trigonal MnTi2Ba3O9 (P-3m1, #164)
functional: r²SCAN
cell parameter a: 5.601 Å
lattice parameter c: 6.859 Å

orthorhombic Mo4Nb3Ta (Pmmm, #47)
functional: SG4
DOS within ~0.4 eV of E_F: 0.730 states/eV per atom

hexagonal WMnN2 (P63/mmc, #194), neutral Mn vacancy (VMn), supercell size: 32 atoms
functional: r²SCAN
DOS within ~0.4 eV of E_F: 0.226 states/eV per atom
degree of spin polarisation around E_F: 77.35 %
net spin magnetic moment per cell: 33.02 μ_B
maximum local spin moment: 4.239 μ_B

hexagonal InY3N2 (P63/mmc, #194), Bi atom occupying an Y lattice site (BiY) (3-fold site), sublattice concentration 1/18
functional: PET-MAD-S 1.6 (machine-learned potential)
substitution energy E_sub: 2.34 eV

(10-10) hexagonal GaIr3Y2 surface (P63/mmc, #194), 14.2 Å thin film
functional: PBEsol
vacuum work function: 3.57 eV

monoclinic AgYSr2Se4 (P2/m, #10)
functional: r²SCAN
electron effective mass: 0.45 mₑ

ScOCl (Pmmn), sheet, 3 layers
functional: r²SCAN+rVV10
E_vac − E_CBM: 3.88 eV

HfTeSCl2 (Cm)
functional: HSE06+D3(BJ)
50th-percentile optical transition energy: 5.322 eV

(11-20) trigonal Sn2GeSe3 surface (P3m1, #156), 6.2 Å thin film
functional: r²SCAN
E_vac − E_CBM: 4.07 eV

rhombohedral Co9MoWTa (R3m, #160), Nb atom occupying a Ta lattice site (NbTa), sublattice concentration 1/4
functional: HSE06
DOS within ~0.4 eV of E_F: 0.417 states/eV per atom

orthorhombic Ga4Fe6Si3Ge5 (Amm2, #38)
functional: r²SCAN+rVV10
DOS within ~0.4 eV of E_F: 0.389 states/eV per atom

(10-10) hexagonal Bi2GaHf6 surface (P-62m, #189), 13.1 Å thin film
functional: HSE06
vacuum work function: 3.75 eV